ωB97X-D3(BJ) gives gaseous ClO3⁻ (singlet, anion of: chlorine trioxide) a Cl–O interatomic distance (central atom to ligand) of 1.481 Å and an angle subtended at Cl by two O atoms of 108 °.